Computed values

F on O's site in amorphous In-Ga-Zn oxide (In:Ga:Zn = 1:1:4) (at an O site originally bonded to Zn at 1.97 Å, Zn at 1.97 Å, In at 2.08 Å, In at 2.48 Å) was studied in r²SCAN (remark: a learned potential made the glass; not checked against measurements; one site in one model), where its Fermi level, counted upwards from the conduction band minimum, at which the ion takes two electrons and parts into a neutral O vacancy and a distant ion (charge +1) equals 0.69 eV.

Cl on O's site in amorphous In-Ga-Zn oxide (In:Ga:Zn = 5:1:6) (at an O site originally bonded to Ga at 1.84 Å, In at 2.06 Å, In at 2.16 Å) was studied in HSE06 (relaxed in HSE06) (remark: a learned potential made the glass; not checked against measurements; one site in one model; a lower form exists), where its Fermi level, counted upwards from the conduction band minimum, at which the ion takes two electrons and parts into a neutral O vacancy and a distant ion (charge +1) equals 0.04 eV.

Within DD-PBE0, F on O's site in amorphous In-Ga oxide (In:Ga = 2:1) (at an O site originally bonded to Ga at 1.87 Å, Ga at 1.89 Å, In at 2.41 Å, In at 2.47 Å) (remark: a learned potential made the glass; not checked against measurements; one site in one model; includes a lasting rearrangement of the glass) is found to have a Fermi level, counted upwards from the conduction band minimum, at which the ion takes two electrons and parts into a neutral O vacancy and a distant ion (charge +1) of 0.64 eV.

F_O in amorphous In-Ga-Zn-O (In:Ga:Zn = 5:1:3) (oxygen site, original nearest neighbors: Zn 1.99 Å, In 2.05 Å, In 2.09 Å) was studied in DD-PBE0 (remark: a learned potential made the glass; not checked against measurements; one site in one model), where its Fermi level, counted upwards from the conduction band minimum, at which the ion takes two electrons and parts into a neutral O vacancy and a distant ion (charge +1) equals 0.17 eV.